Computed values

Crystal & Space group & System & Functional & Specific surface energy [J m⁻²] \\
\hline
NbNi2 & Fd-3m & (211) surface & DFT-r2SCAN & 2.6 \\
O$_4$SZn & F$\bar{4}$3m & (110) slab & DFT-r2SCAN & 0.3 \\